At the r2SCAN level, trigonal NiCrSb₂ (space group P3̄m1, No. 164) shows a volume dependence of the magnetic moment, ∂ln m/∂ln V of 0.72 and an inverse volume compressibility of 90.2 GPa.

According to r2SCAN, tetragonal IrRhLa₂B₂N₂ (space group P4̄m2, No. 115) has a V/N of 14.1 Å³/atom.

At the r2SCAN level, orthorhombic ZnPd₃Mg₂ (space group Cmmm, No. 65) shows a NN Pd–Zn separation of 2.64 angstrom and a NN Mg–Pd separation of 2.67 angstrom.

At the r2SCAN level, monoclinic Mn₂Te₃ (space group P2₁/m, No. 11) shows a density of states at the Fermi level of 0.42 per eV per atom.

At the r²SCAN+rVV10 level, monoclinic FeS₂C₂N₂ (space group C2/m, No. 12) shows an in-plane me* of 2.5 m₀, a DOS effective mass md* of the conduction band of 8.1 m₀, a conduction-band effective DOS at 300 K of 5.8e+20 cm^-3, an energy difference from the first conduction band to the next with the same spin of 0.17 eV, an effective mass (holes) of 8.7 m₀ and an in-plane hole effective mass m*h,∥ of 6.3 m₀.

At the r2SCAN level, cubic AlCo₂Ge (space group Fm3̄m, No. 225) shows a V/N of 11.5 Å³/atom.

According to r2SCAN, tetragonal In₃TiHf₄ (space group P4/mmm, No. 123) has an average partial charge on hafnium by Bader partitioning of 0.43 e, an average partial charge on titanium by Bader partitioning of 0.66 e and an average partial charge on indium by Bader partitioning of -0.79 e.

According to HSE06, monoclinic RhAsP (space group P2₁/c, No. 14) has a calculated E_gap of 0.91 eV.

At the r2SCAN level, hexagonal Co₇B₃ (space group P6₃mc, No. 186) shows an average partial charge on cobalt by Bader partitioning of 0.17 e and an average partial charge on boron by Bader partitioning of -0.40 e.

At the r2SCAN level, hexagonal IrCo₃ (space group P6₃/mmc, No. 194) shows a shear modulus G of 87.0 GPa, a modulus of elasticity in tension of 233 GPa, a Poisson's ratio of 0.34, a mass density of 13 g cm⁻³, an inverse volume compressibility of 247 GPa and a universal anisotropy of 0.37.

According to r2SCAN, monoclinic In₂Zn₄Y₃ (space group C2/m, No. 12) has an Y 4d partial density of states at the Fermi level per eV per Y atom of 1.11, a Zn 3d partial density of states at the Fermi level per eV per Zn atom of 0.014, an In 5s partial density of states at the Fermi level per eV per In atom of 0.011 and an In 5p partial density of states at the Fermi level per eV per In atom of 0.29.

At the r2SCAN level, tetragonal Zn₁₂CuTi₃ (space group P4/mmm, No. 123) (remark: metallic, and in good metals electrons carry most of the heat) shows a ratio of bulk to shear moduli (K/G) of 1.83, a longitudinal elastic wave velocity (vl) of 5.19 km/s, a transverse sound velocity of 2.92 km/s, a mean sound velocity vm of 3.24 km/s, a TD of 399 K and a minimum lattice thermal conductivity of 1.0 W m-1 K-1.

At the r2SCAN level, orthorhombic ZnPtZr (space group Pnma, No. 62) shows an intensity reflection coefficient at 450 nm of 50 %, an intensity reflection coefficient at 550 nm of 54 %, an intensity reflection coefficient at 633 nm of 58 % and an intensity reflection coefficient at 650 nm of 59 %.

According to r²SCAN with spin–orbit coupling, orthorhombic ThLiRbS₃ (space group Cmcm, No. 63) has a r2SCAN-calculated gap including spin-orbit effects of 3.28 eV.

At the r2SCAN level, monoclinic TiK₂Si₆O₁₅ (space group Cc, No. 9) shows a VB1–VB2 splitting of 0.00 eV.

According to r2SCAN, monoclinic Zr₅O₂N₅ (space group Cm, No. 8) has a C46 of -2.5 GPa.